Calculated properties

Calculations on Rb3AsTe4 (I-43m) with DFT-HSE06 yield a computed minimum direct band gap of 1.02 eV. Calculations on Li3CuO2 (P42/mcm) with r2SCANh yield a computed minimum direct band gap of 3.12 eV, a density of 3.52 g/cc and a signed distance to the hull of all other phases (positive above) of 33 meV per atom.